Computed values

Within r2SCAN, HfWN2 in P-6m2 (at 4 GPa) is found to have a near-Fermi-level density of states (DOS, window half-width ≈ 0.2 eV) of 0.203 states/eV per atom and a Fermi-surface average of v_F of 2.879 10⁵ m/s.
Within PBEsol, BiSb3SeTe5 in Imm2 (+1.5% (001) biaxial strain, out-of-plane dimension fixed) is found to have a near-Fermi-level density of states (DOS, window half-width ≈ 0.2 eV) of 0.585 states/eV per atom, an E(ε) − E(0) of 4.837 meV per atom and an average in-plane stress (tensile positive) of 1.637 GPa.
Within LDA, Fe7Ir in P-6m2 (under 4 GPa pressure) is found to have a near-Fermi-level density of states (DOS, window half-width ≈ 0.2 eV) of 1.178 states/eV per atom.
KAs2 in Fd-3m was studied in PBEsol (remark: doubtful), where its near-Fermi-level density of states (DOS, window half-width ≈ 0.2 eV) equals 0.776 states/eV per atom.
Pb2NbZrO6 in Fm-3m ([110] axis strained uniaxially by +0.5%) was studied in PBE, where its near-Fermi-level density of states (DOS, window half-width ≈ 0.2 eV) equals 0.404 states/eV per atom, its E(ε) − E(0) equals 0.124 meV per atom and its axial stress under uniaxial loading (tensile positive) equals 0.467 GPa.
Within PBE, CoP4 in Immm (under 6 GPa pressure) is found to have a near-Fermi-level density of states (DOS, window half-width ≈ 0.2 eV) of 0.507 states/eV per atom.
Ba2TiNbO6 in P4/mmm was studied in AM05, where its near-Fermi-level density of states (DOS, window half-width ≈ 0.2 eV) equals 0.203 states/eV per atom.
Within PW91, PdNi3 in R-3m is found to have a near-Fermi-level density of states (DOS, window half-width ≈ 0.2 eV) of 1.562 states/eV per atom, a Fermi-surface average of v_F of 2.629 10⁵ m/s, a spin polarization near E_F of -75.70 % and a largest on-site spin moment of 0.731 Bohr magnetons.